compound & space group & functional & unscreened plasma frequency [eV] & square root of the mean-square Fermi velocity [×10⁵ m/s] & figure of merit ρ$_{0λ}$ [×10⁻¹⁶ Ω m²] & smallest intraband plasma frequency [eV] & largest principal plasma frequency [eV] & resistivity × MFP along the best axis [×10⁻¹⁶ Ω m²] \\
\hline
orthorhombic Nd-Pd-Ga compound NdPdGa & Pnma & r2SCAN & 3.22 & 3.76 & 19.4 & 2.75 & 3.53 & 16.3 \\
rhombohedral ordered Sr$_{0.75}$Ca$_{0.25}$Al$_2$ & R3m & r2SCAN & 5.15 & 7.30 & 14.0 & 4.67 & 5.37 & 12.8 \\